| compound | functional | remark | result |
|---|---|---|---|
| MoTeSe on WSeS | r2SCAN+rVV10 | - | binding energy between the layers 17.5 meV/Å²; interfacial distance 3.44 Å; interface dipole -0.00794 eV |
| monolayer PtTeSe stacked on monolayer PdS2 | r2SCAN+rVV10 | - | binding energy between the layers 16.4 meV/Å²; interfacial distance 3.19 Å; interface dipole 0.152 eV |
| ZrSeS on Mo0.5W0.5Se2 | r2SCAN+rVV10 | - | binding energy between the layers 15.6 meV/Å²; interfacial distance 3.40 Å; interface dipole 0.0921 eV |
| MoO3 on WSeS | r2SCAN+rVV10 | unreliable, as it has next to no gap | binding energy between the layers 11.4 meV/Å²; interfacial distance 2.96 Å; interface dipole 0.741 eV |
| CdI2 on MoO3 | r2SCAN+rVV10 | unreliable, as it has next to no gap | binding energy between the layers 7.51 meV/Å²; interfacial distance 3.21 Å; interface dipole -0.388 eV |
| monolayer SnS2 stacked on monolayer MgAl2S4 | r2SCAN+rVV10 | - | binding energy between the layers 12.2 meV/Å²; interfacial distance 3.49 Å; interface dipole 0.0503 eV |
| monolayer WSe2 stacked on monolayer MoxW1−xTe2 (x = 0.5) | r2SCAN+rVV10 | - | binding energy between the layers 17.4 meV/Å²; interfacial distance 3.73 Å; interface dipole 0.0479 eV |
| monolayer BiTeCl stacked on monolayer CdPSe3 | r2SCAN+rVV10 | - | binding energy between the layers 10.3 meV/Å²; interfacial distance 3.39 Å; interface dipole -0.00124 eV |
| monolayer PtSeS stacked on monolayer MoSTe | r2SCAN+rVV10 | unreliable, as it has next to no gap | binding energy between the layers 16.6 meV/Å²; interfacial distance 3.61 Å; interface dipole 0.431 eV |
| monolayer PbBi2Te4 stacked on monolayer antimonene | r2SCAN+rVV10 | unreliable, as it has next to no gap | binding energy between the layers 13.1 meV/Å²; interfacial distance 3.70 Å; interface dipole 0.0656 eV |
| monolayer ZrSeS stacked on monolayer WS2 | r2SCAN+rVV10 | - | binding energy between the layers 15.6 meV/Å²; interfacial distance 3.36 Å; interface dipole 0.0690 eV |
| WTeS on MoSTe | r2SCAN+rVV10 | - | binding energy between the layers 18.3 meV/Å²; interfacial distance 3.64 Å; interface dipole 0.149 eV |
| monolayer MoS2 stacked on monolayer WSSe | r2SCAN+rVV10 | - | binding energy between the layers 18.0 meV/Å²; interfacial distance 3.49 Å; interface dipole 0.0776 eV |
| monolayer MoS2 stacked on monolayer ZrSe2 | r2SCAN+rVV10 | - | binding energy between the layers 15.7 meV/Å²; interfacial distance 3.32 Å; interface dipole -0.0330 eV |
| MoO3 on MoSi2N4 | r2SCAN+rVV10 | unreliable, as it has next to no gap | binding energy between the layers 15.6 meV/Å²; interfacial distance 2.89 Å |
| monolayer PtTeSe stacked on monolayer WS2 | r2SCAN+rVV10 | - | binding energy between the layers 16.0 meV/Å²; interfacial distance 3.40 Å; interface dipole 0.0552 eV |